crystal, system, method, remark, adsorption energy (negative if bound) [eV]
Hf(OiPr)4 adsorbed on amorphous SiO2 with 4.1 F per nm², "coverage 0.69 per nm², intact", RPBE-D3//r2SCAN+rVV10, "not checked against measurements; one small patch, and a learned potential made the glass; counts from the monomer, though the vapour can be largely dimers; the surface is metastable, as it has a lower form", -0.97
"Si2Cl6 on the Si(100)-(2×1):Cl surface, one Cl on every dimer atom", "molecular adsorbate, areal density 0.85 nm⁻²", HSE06-D3//r2SCAN+rVV10, not checked against measurements, -0.51
"TaCl5 adsorbed on fluorinated α-Al2O3(0001), with 15.3 bridging F per nm²", "coverage 0.73 per nm², intact", ωB97M-V//r2SCAN+rVV10, not checked against measurements, -0.43
Hf(NEt2)4 adsorbed on amorphous HfO2 with 6.7 OH per nm², "molecular adsorbate, areal density 0.42 nm⁻²", rev-vdW-DF2//r2SCAN+rVV10, "not checked against measurements; one small patch, and a learned potential made the glass; at best metastable, as a reacted form is lower in r2SCAN+rVV10", -1.13